According to r²SCAN+U, CsCu2VO4 in I-42d has a net magnetic moment of 0.00 μB per atom.
According to r²SCAN, from the Fermi surface, Ti6C2N in P42/mnm has a mean plasma frequency of 3.55 eV.
At the r2SCAN meta-GGA level, the (10-2) surface of FeCoSi2 in P21 shows a surface energy of 2.26 J/m².
According to r²SCAN+U, from the elastic constants, ZnNi3O7 in R-3 has a longitudinal sound speed of a polycrystal of 5.96 km/s, a shear sound speed of a polycrystal of 3.05 km/s and a Debye temperature from the elastic constants of 408 K.